Computed values

Task: estimate the vdW-DF3-opt1 result for NbMoRuC (space group P-6m2) (remark: doubtful: it includes the strain energy of another functional's geometry).
Answer: formation energy -0.20 eV atom⁻¹